DFT results

According to DFT (PBEsol), a (10-10) film of Li3LaAs2 (about 11 Å thick, with Cu for the outermost Li) has a valence band maximum below the vacuum level of 4.81 eV.

At the r2SCAN meta-GGA level, a CaV3O8(110) slab (No. 12) (film 9.3 angstroms in thickness) shows a surface formation energy of 1.02 J m-2.

According to r2SCAN+SOC, the Zr(Hf) defect in YHfGe (No. 129) (1 out of 8) has a substitution energy E_sub of -0.20 eV.

At the r2SCAN meta-GGA level, WAl3 (No. 25) shows an a-axis lattice constant of 2.761 Å, a lattice parameter b of 4.568 Å and a unit-cell edge length c of 4.815 Å.

At the PBEsol+DMFT level, niobium monoxide (No. 221) shows a largest long-lived d-shell local moment in the paramagnetic state of 0.104 Bohr magnetons and a max. instantaneous d moment of 1.579 Bohr magnetons.

At the HSE06 hybrid DFT level, a TiNiP(001) slab (No. 62) (film 13.7 angstroms in thickness) shows a computed bandgap energy of 0.00 eV.

According to MACE-MPA-0 (machine-learned potential), the Va(Se) (q = 0) defect (site 1 of 3) in Mo3VS5Se3 (No. 6) (24-atom cell, μi = μi(pure element)) (remark: doubtful: it includes the strain energy of another functional's geometry) has a formation energy E_f of 2.04 eV.

According to DFT (PBEsol), a neutral Zr vacancy (8-fold site) in Zr2Sb (I4/mmm) (30-atom cell) has an average DOS within approximately ±0.4 eV of the Fermi level of 0.749 states/eV per atom.

According to HSE06 hybrid DFT, Hf substituting for Ca in CaPt4Si2 (P42/mnm) (1 in 4) (remark: doubtful: it includes the strain energy of another functional's geometry) has a substitution energy E_sub of 0.53 eV.

At the HSE06 hybrid DFT level, the Zr(Ti) defect in TiMoGe4 (No. 12) (1 out of 6) shows an average DOS within approximately ±0.4 eV of the Fermi level of 0.279 states/eV per atom.

At the HSE06 hybrid DFT level, a HfTaCN(11-20) slab (No. 156) (film 9.3 angstroms in thickness) shows a computed bandgap energy of 0.00 eV.

According to HSE06 hybrid DFT, K2NaSbCl6 (No. 146) has a computed width of the largest electronic gap close to EF of 4.196 eV and a computed E_LUMO − E_HOMO of 4.196 eV.

At the PET-OMat-S (machine-learned potential) level, NiPtAl (No. 62) shows a shear sound speed (polycrystalline) of 2.080 km/s and an elastic Debye temperature θD of 294.6 K.

According to DFT (PBEsol), the (101) surface of Sr3Ga2O6 (I4/mmm) (11.3 Å film) has a computed smallest valence-to-conduction band gap at the same k-point of 1.999 eV.

According to r2SCAN+rVV10, Fe2CoNi3 (No. 65) has an average DOS within approximately ±0.2 eV of the Fermi level of 0.501 states/eV per atom, a spin polarization P close to the Fermi level of -47.67 % and a largest single-site spin moment (m_max) of 3.071 Bohr magnetons.

At the r2SCAN meta-GGA level, the Va(N) (q = 0) defect (next to 6 Hf) in MgHf3N4 (No. 221) (32-atom cell, μi = μi(pure element)) (remark: doubtful) shows a formation energy E_f of 3.95 eV.